When intermetallic ZrAu2 (I4/mmm) is calculated with GGA-PBE, the site-resolved spin magnetic moment of Zr is 0.08 μ_B.
We ran MS2 on cubic Laves phase Co2Zr and found that its site-resolved spin magnetic moment of Zr is 0.11 μ_B and its site-resolved spin magnetic moment of Co is 0.95 μ_B.